Calculated properties

* the reaction CH3CH* → CH2CH* + H* on Rh(100): harmonic transition-state theory on r2SCAN+rVV10//rev-vdW-DF2 (remark: the same calculation in rev-vdW-DF2 missed its lab check on barriers) lg(k_fwd/s⁻¹) at 200 °C 8.1, lg(k_fwd/s⁻¹) at 300 °C 8.9, lg(k_fwd/s⁻¹) at 400 °C 9.4, log10(k_rev/s⁻¹) at 300 °C, per site at unit coverages 5.1
* reaction Ru(Me-amd)2(CO)2* → Ru(CH3NC(CH3)NCH2)(Me-amd)(CO)2* + H* on Ru(10-15) precovered with 5.9 Si per nm², 1.69 nm² cell, Me-amd: N,N'-dimethylacetamidinate: harmonic transition-state theory on r2SCAN+rVV10//rev-vdW-DF2 (remark: the same calculation in rev-vdW-DF2 missed its lab check on clean surfaces' barriers; an adsorbed state may be short-lived; may be too fast, as any rise to the separated fragments isn't counted) lg(k_fwd/s⁻¹) at 200 °C 5.6, lg(k_fwd/s⁻¹) at 300 °C 7.0, lg(k_fwd/s⁻¹) at 400 °C 8.1
* CH2C(C)OH* dissociation to CHC(C)OH* + H* at the (100) surface of iridium: harmonic transition-state theory on r2SCAN+rVV10//rev-vdW-DF2 (remark: the same calculation in rev-vdW-DF2 missed its lab check on barriers) lg(k_fwd/s⁻¹) at 200 °C 8.4, lg(k_fwd/s⁻¹) at 300 °C 9.2, lg(k_fwd/s⁻¹) at 400 °C 9.7, log10(k_rev/s⁻¹) at 300 °C, per site at unit coverages 5.4
* elementary step MoO2I2* → MoOI2* + O* on H-covered Mo(321) with 10.8 preadsorbed H atoms per nm², 1.11 nm² of surface per periodic cell: harmonic transition-state theory on RPBE//rev-vdW-DF2 (remark: the layer rearranges into a higher form than its reference, and a lower one may exist; it may split as it lands; may be too fast, as any rise to the separated fragments isn't counted) lg(k_fwd/s⁻¹) at 200 °C 9.0, lg(k_fwd/s⁻¹) at 300 °C 9.8, lg(k_fwd/s⁻¹) at 400 °C 10.3